Calculated properties

At the optB86b-vdW level, InMn (space group P6/mmm) (ε_[11-20] = -1%, uniaxial) shows a DOS within ~0.2 eV of E_F of 1.202 states/eV per atom, a spin polarization near the Fermi level of -57.66 % and a maximum local spin moment of 3.083 Bohr magnetons.

According to HSE12s, GaZn2Cu (space group Pmm2) has a DOS within ~0.2 eV of E_F of 0.202 states/eV per atom and an average electron speed at the Fermi level of 11.31 10⁵ m/s.

At the N12 level, Ca2PdZn2 (space group Immm) shows a DOS within ~0.2 eV of E_F of 0.593 states/eV per atom.

At the DFT-PBEsol level, Ga4HgP4Te (space group R3m) shows a DOS within ~0.2 eV of E_F of 0.081 states/eV per atom.

According to r2SCAN-L, Cu3Au-type Cu3Pt has a DOS within ~0.2 eV of E_F of 0.465 states/eV per atom and an average electron speed at the Fermi level of 5.752 10⁵ m/s.

At the DFT (LDA) level, VFe2Ga (space group Fm-3m) shows a DOS within ~0.2 eV of E_F of 0.170 states/eV per atom and an average electron speed at the Fermi level of 2.242 10⁵ m/s.

At the DFT-HSE06 level, Ge2Pb7C (space group R3m) shows a DOS within ~0.2 eV of E_F of 0.206 states/eV per atom.

According to TM, TiMo4AlC2 (space group P-6m2) (on the lattice of TiNb4AlC2) has a DOS within ~0.2 eV of E_F of 0.716 states/eV per atom.

At the r2SCAN+rVV10 level, AlGa2Mn3 (space group Cmmm) (shear strain of +1.5% between the [010] and [001] directions) shows a DOS within ~0.2 eV of E_F of 0.443 states/eV per atom, a spin polarization near the Fermi level of -34.06 %, a maximum local spin moment of 2.968 Bohr magnetons, a strain energy per atom of 0.929 meV per atom and a shear component of the stress tensor of 1.519 GPa.

At the HSE06+D3(BJ) level, Sn3TeS2Se3 (space group P3m1) shows a DOS within ~0.2 eV of E_F of 0.090 states/eV per atom.

At the rev-vdW-DF2 level, Pt2HfTe6 (space group R-3) shows a DOS within ~0.2 eV of E_F of 0.294 states/eV per atom, a modulus of rigidity (Hill average) of 14.55 GPa, a Hill-averaged Young's modulus of 37.52 GPa, a single-crystal elastic constant C11 of 85.31 GPa, a single-crystal elastic constant C12 of 30.65 GPa and a single-crystal elastic constant C13 of 21.44 GPa.

According to DFT (LDA), Cu3Co (space group R-3m) (with the lattice vectors of CoPt3) has a DOS within ~0.2 eV of E_F of 0.913 states/eV per atom, an average electron speed at the Fermi level of 3.530 10⁵ m/s, a spin polarization near the Fermi level of -61.54 % and a maximum local spin moment of 1.746 Bohr magnetons.

According to OFR2, Ga3CuPd2Mg3 (space group P-62m) has a DOS within ~0.2 eV of E_F of 0.360 states/eV per atom.

At the DFT-PBEsol level, Pt3CaSi (space group I4mm) shows a DOS within ~0.2 eV of E_F of 0.267 states/eV per atom, a modulus of rigidity (Hill average) of 58.67 GPa, a Hill-averaged Young's modulus of 156.7 GPa, a single-crystal elastic constant C11 of 208.2 GPa, a single-crystal elastic constant C12 of 124.5 GPa and a single-crystal elastic constant C13 of 126.0 GPa.

At the DFT-PBEsol level, Li2Pt3 (space group P-3m1) (with the lattice vectors of Pt3Ag2) shows a DOS within ~0.2 eV of E_F of 0.468 states/eV per atom, a polarization-averaged intraband plasma energy of 6.808 eV, a basal-plane Drude plasma energy ħω_p of 8.316 eV, a c-axis unscreened plasma energy of 0.855 eV, a ⟨ρλ⟩ (orientational average) of 9.440 10⁻¹⁶ Ω m² and a bulk resistivity × MFP, basal plane of 6.343 10⁻¹⁶ Ω m².

According to DFT-PBEsol, AuBa (space group P6_3/mmc) has a DOS within ~0.2 eV of E_F of 0.606 states/eV per atom, an average electron speed at the Fermi level of 4.441 10⁵ m/s, a modulus of rigidity (Hill average) of 15.78 GPa, a Hill-averaged Young's modulus of 41.79 GPa, a single-crystal elastic constant C11 of 56.93 GPa and a single-crystal elastic constant C12 of 30.77 GPa.

At the DFT-PBEsol level, Ni2Pt2W (space group C2/m) shows a DOS within ~0.2 eV of E_F of 0.775 states/eV per atom, a modulus of rigidity (Hill average) of 114.1 GPa, a Hill-averaged Young's modulus of 302.2 GPa, a polycrystalline Poisson's ratio ν (Hill average) of 0.324, an isotropic aggregate V_P of 5.024 km s⁻¹ and a v_t (polycrystal) of 2.565 km s⁻¹.

According to HSE12, NiV3Ti2 (space group R-3m) has a DOS within ~0.2 eV of E_F of 0.532 states/eV per atom.

At the DFT-PBEsol level, CuNiCo4 (space group F-43m) shows a DOS within ~0.2 eV of E_F of 1.454 states/eV per atom, a spin polarization near the Fermi level of -75.21 %, a modulus of rigidity (Hill average) of 75.32 GPa, a Hill-averaged Young's modulus of 200.6 GPa, a single-crystal elastic constant C11 of 274.6 GPa and a single-crystal elastic constant C12 of 161.1 GPa.

At the optB88-vdW level, Mo2Nb (space group Cmcm) shows a DOS within ~0.2 eV of E_F of 0.538 states/eV per atom.

According to AM05, ZrGe2 (space group Fddd) (on the lattice of TaGe2) has a DOS within ~0.2 eV of E_F of 0.302 states/eV per atom.

According to r2SCAN+SOC, Bi3Y4Sb (space group Cmmm) has a DOS within ~0.2 eV of E_F of 0.129 states/eV per atom.

According to MS0, Sc3As2S (space group P-3m1) ((0001) biaxial strain, ε_∥ = +3.6%, ε_⊥ = 0) has a DOS within ~0.2 eV of E_F of 0.313 states/eV per atom, a strain energy per atom of 28.65 meV per atom and a half-trace of the in-plane stress tensor (compression negative) of 6.745 GPa.

At the SOGGA level, Al2ZnCdLa (space group I-4m2) shows a DOS within ~0.2 eV of E_F of 0.294 states/eV per atom.